{"formula": "ordered Hf₀.₅Zr₀.₅SnS₄", "sg": "Pm, no. 6", "xc": "PBE+D3(BJ)", "a-axis lattice constant [angstrom]": 8.553, "unit-cell parameter b [angstrom]": 3.641, "c-axis lattice parameter [angstrom]": 8.645, "density ρ [g/cc]": 4.730, "mean distance to the closest neighbouring atom [angstrom]": 2.543, "conventional unit cell angle β [°]": 95.12}
{"formula": "ferroelectric SnPS₃", "case": "neutral point defect S_P (site 2 of 2), 40-atom cell", "xc": "DFT-r2SCAN", "average displacement of first-nearest-neighbor atoms away from the defect site [angstrom]": 0.168, "maximum change in position of a host atom [angstrom]": 0.481}
{"formula": "LiAuF₆ (lithium gold fluoride)", "sg": "R3̄, no. 148", "case": "(101̄0) face, 5.8 Å film", "xc": "DFT-PBE", "valence band maximum below the vacuum level [eV]": 7.77}
{"formula": "V6BiSb3", "sg": "R3m", "xc": "rev-vdW-DF2", "remark": "doubtful: it includes the strain energy of another functional's geometry", "mixing energy relative to V₃Sb₂ and V₃Bi₂ in the R3̄m structure [meV atom⁻¹]": 14.13}